{"compound": "Ti5Si3", "space_group": "P63/mcm", "system": "Zn on Si's site", "method": "DFT (r2SCAN)", "local magnetic moment on Zn [μ_B]": 0.0, "defect relaxation volume [Å3]": 2.2, "closest Zn-Ti contact [Å]": 2.59, "closest Zn-Si contact [Å]": 2.99}